{"formula": "Na2PdSb", "sg": "F-43m", "xc": "DFT (PBEsol)", "logarithmic mean energy of the phonons that couple [meV]": 6.5, "London penetration depth without defects [nm]": 53, "coherence length without defects [nm]": 278, "spread of the superconducting gap over the Fermi surface [%]": 15, "product of λ and the phonons' mean square energy [meV²]": 49}
{"formula": "LiB3N3I", "sg": "P3, #143", "xc": "rev-vdW-DF2", "formation energy [eV/atom]": -1.28}
{"formula": "antimonyl chloride (SbOCl)", "sg": "C2/m, #12", "xc": "HSE06 hybrid DFT", "calculated least direct gap [eV]": 3.36}
{"formula": "P3NS3", "sg": "R3, #146", "xc": "r2SCAN+rVV10", "volume [Å³/atom]": 20.4}
{"formula": "Li8PtO6", "sg": "R-3", "xc": "HSE06 hybrid DFT", "calculated least direct gap [eV]": 4.02}
{"formula": "CaCdSn2O6", "sg": "Imm2", "xc": "HSE06 hybrid DFT", "calculated band gap [eV]": 3.20}
{"formula": "NaGaI2", "sg": "Cmcm, #63", "xc": "r2SCAN+rVV10", "net magnetic moment [μB/atom]": 0.00}
{"formula": "AgAl2AsSe2", "sg": "I-4m2, #119", "case": "temperature: 300, carriers: holes, doping: 19", "xc": "derived from HSE06 and from r2SCAN's bands with HSE06's correction to the gap (with spin-orbit coupling)", "calculated band gap with spin-orbit coupling [eV]": 1.84}
{"formula": "CaMgF4", "sg": "Cmc21, #36", "xc": "r2SCAN meta-GGA", "volume [Å³/atom]": 12.3}
{"formula": "KSbTe2", "sg": "R-3m, #166", "xc": "derived from perturbation theory for the dielectric response (r2SCAN)", "largest principal refractive index": 3.85, "mean Born charge of Sb [e]": 5.27}
{"formula": "KBr2Cl", "sg": "P2/m, #10", "xc": "r2SCAN+rVV10", "remark": "without LO-TO splitting", "highest zone-center phonon frequency [cm-1]": 250}
{"formula": "TaCuGa", "sg": "Cmcm, #63", "xc": "r2SCAN meta-GGA", "root-mean-square Fermi velocity [10⁵ m/s]": 3.28}
{"formula": "Sr4TlGe3", "sg": "Imm2, #44", "xc": "r2SCAN meta-GGA", "formation energy [eV/atom]": -0.64}
{"formula": "Li2PbSe2", "sg": "P-3m1", "xc": "r2SCAN+rVV10", "density [g/cm³]": 5.58, "energy above competing phases [meV/atom]": 28, "cohesive energy [eV/atom]": 3.44}
{"formula": "RbY(TeO3)2", "sg": "Pnma, #62", "xc": "r2SCAN meta-GGA", "density [g/cm³]": 4.80, "energy above competing phases [meV/atom]": -34, "cohesive energy [eV/atom]": 4.68}
{"formula": "CsKCdSiS4", "sg": "I-4, #82", "case": "wavelength: 1064", "xc": "at 1064 nm, r2SCAN carried to HSE06's gap by Miller's rule", "phase-matched effective d at 1064 nm in the best direction [pm/V]": 0.00, "phase-matched d²/n³ at 1064 nm [pm²/V²]": 0.00, "powder's d at 1064 nm [pm/V]": 8.56, "largest d for like polarisations at 1064 nm [pm/V]": 11.70}
{"formula": "U3Fe3Sb4", "sg": "I-43d", "xc": "r2SCAN meta-GGA", "net magnetic moment [μB/atom]": 0.00}
{"formula": "Ca2ZnN2", "sg": "I4/mmm, #139", "xc": "an independent-particle absorption spectrum (r2SCAN, shifted to HSE06's gap)", "electronic permittivity by independent particles": 5.63, "long-wave birefringence by independent particles": 0.486, "long-wave refractive index by independent particles": 2.37, "spread of the onset of absorption between polarisations [eV]": 0.04, "calculated height of the onset of absorption above the band gap [eV]": 0.96}
{"formula": "ScReC2", "sg": "R3m, #160", "xc": "r2SCAN, from the Fermi surface", "mean plasma frequency [eV]": 1.58}
{"formula": "strontium gallium tantalate (Sr2GaTaO6)", "sg": "I4/m, #87", "xc": "Boltzmann equation in r2SCAN", "share of the lattice thermal conductivity that is tunnelling between modes at 300 K by the Boltzmann equation in r2SCAN [%]": 13, "mean lattice thermal conductivity at 300 K by the Boltzmann equation in r2SCAN [W/(m K)]": 4.31, "ratio of the best direction's lattice thermal conductivity to the worst's at 300 K by the Boltzmann equation in r2SCAN": 1.24, "lattice thermal conductivity in its worst direction at 300 K by the Boltzmann equation in r2SCAN [W/(m K)]": 3.99, "mean width of the phonons, as a share of their frequency, at 300 K by the Boltzmann equation in r2SCAN [%]": 3.1, "lattice thermal conductivity in r2SCAN at 300 K in grains of 20 nm [W/(m K)]": 3.3}
{"formula": "scandium chromate (Sc2Cr3O12)", "sg": "P213, #198", "xc": "r2SCAN meta-GGA", "volume [Å³/atom]": 17.4}
{"formula": "K3PdC2", "sg": "P-31m, #162", "xc": "r2SCAN meta-GGA", "highest vibration at Γ, without the longitudinal shift [cm⁻¹]": 1836, "lowest optical vibration [cm⁻¹]": 33, "root-mean-square frequency of the vibrations [cm⁻¹]": 482}
{"formula": "BaSrHfGeO6", "sg": "F-43m, #216", "xc": "HSE06 hybrid DFT", "volume [Å³/atom]": 12.7}
{"formula": "Li6SrIn", "sg": "R-3m, #166", "xc": "r2SCAN meta-GGA", "formation energy [eV/atom]": -0.12}
{"formula": "BaAlSi", "sg": "P63/mmc", "xc": "DFT (PBEsol)", "logarithmic mean energy of the phonons that couple [meV]": 14.1, "London penetration depth without defects [nm]": 71, "coherence length without defects [nm]": 195, "spread of the superconducting gap over the Fermi surface [%]": 40, "product of λ and the phonons' mean square energy [meV²]": 183}
{"formula": "Ni5Te4", "sg": "Pmm2, #25", "case": "wavelength: 633, thickness: 10", "xc": "r2SCAN, for the best-conducting or the mean polarisation", "remark": "above a zero of ε1 at 3.15 eV that is too damped to count", "energy of the lowest plasmon for the best-conducting or the mean polarisation [eV]": 17.49}
{"formula": "CaBeAsF", "sg": "P4/nmm, #129", "xc": "r2SCAN meta-GGA", "volume [Å³/atom]": 15.5}
{"formula": "K2Hf2CBi2", "sg": "I4/mmm, #139", "xc": "DFT-LDA", "density [g/cm³]": 7.99, "states at Fermi level [per eV per atom]": 0.29}
{"formula": "Th2AsO3", "sg": "C2/m, #12", "case": "temperature: 300", "xc": "Boltzmann equation in PET-MAD (on a structure that the potential relaxed and DFT didn't)", "mean lattice thermal conductivity at 300 K by the Boltzmann equation in a learned potential [W/(m K)]": 5.90, "lattice thermal conductivity in its best direction at 300 K by the Boltzmann equation in a learned potential [W/(m K)]": 7.70, "lattice thermal conductivity in its worst direction at 300 K by the Boltzmann equation in a learned potential [W/(m K)]": 2.90, "ratio of the best direction's lattice thermal conductivity to the worst's at 300 K by the Boltzmann equation in a learned potential": 2.68, "mean lattice thermal conductivity with one isotope of each element at 300 K by the Boltzmann equation in a learned potential [W/(m K)]": 5.90, "mean width of the phonons, as a share of their frequency, at 300 K by the Boltzmann equation in a learned potential [%]": 2.0}
{"formula": "SrCaAg2Bi2", "sg": "P21/m, #11", "xc": "DFT (PBEsol)", "calculated band gap [eV]": 0.00}
{"formula": "KSnP", "sg": "P3m1", "xc": "DD-RSH-CAM with spin-orbit coupling", "calculated band gap [eV]": 1.65}
{"formula": "WSi2N4", "sg": "P63/mmc, #194", "xc": "r2SCAN meta-GGA", "density-of-states mass of the electrons [mₑ]": 1.97, "electron mass in the lightest direction [mₑ]": 0.34, "electrons' distance to the next band at their edge [eV]": 0.00, "density-of-states mass of the holes [mₑ]": 1.01, "hole mass in the lightest direction [mₑ]": 0.89, "hole mass in the heaviest direction [mₑ]": 1.41}